When Ta₅N₆ in P6₃/mcm, No. 193 (uniaxial strain ε = +0.8% along [11-20]) is calculated with PBE (remark: doubtful), the density of states N(E) averaged over approximately EF ± 0.4 eV is 0.281 states/eV per atom.

We ran PBEsol on CdZnH₂F₂ in Cmmm, No. 65 (at p = 15 GPa) and found that its distance from F to its farthest first-shell neighbor is 1.905 Å and its ΔV/V is -14.04 %.